Computed values

Crystal & Symmetry & Case & Theory & Net moment [μB/atom] \\
\hline
Fe$_{2}$IrNi$_{5}$ & I4/mmm, #139 & at 16 GPa & PBE+rVV10L & 1.13 \\
NaMnFeF6 & P321 & - & r²SCAN & 0.00 \\
Mn$_{2}$HfO$_{4}$ & P4$_{1}$22, #91 & - & PBE+U & 0.00 \\
HfVO$_{4}$ & R-3m, #166 & - & HSE03 & 0.17 \\
MnP-type FeAs & Pnma, #62 & - & PBE+D2 & 0.00 \\
Fe$_{5}$Co$_{2}$MnNi$_{2}$ & P4/mmm, #123 & -3% uniaxial strain along [100], other dimensions held & GGA-PBEsol & 1.84 \\
CoIr$_{3}$ & Pmmm, #47 & - & GGA-PBE & 0.32 \\
WReS$_{4}$ & P-6m2, #187 & - & LDA & 0.00 \\
CoRhNiAl$_{3}$ & P4mm, #99 & - & GGA-PBEsol & 0.07 \\
ReW2S5Se & - & freestanding sheet & PW91 & 0.05 \\
MnO & R-3m, #166 & -0.5% biaxial strain in the (0001) plane & GGA-PBEsol & 0.00 \\
CdFe$_{2}$O$_{4}$ & I4$_{1}$/amd, #141 & +1.5% shear strain between [110] and [001] & GGA-PBEsol & 0.00 \\